DFT results

Experiment gives CuBr (F-43m) a = 5.69 Å (γ, 298 K). zinc-blende copper monobromide was studied in BLYP, where its unit-cell parameter a equals 5.872 Å.
Experimentally, LiSrAl3N4 (P-1) has an optical gap of 4.7 eV. LiSrAl3N4 [P-1] (on the r2SCAN structure) was studied in CAM-B3LYP, where its computed band gap Eg equals 7.3 eV.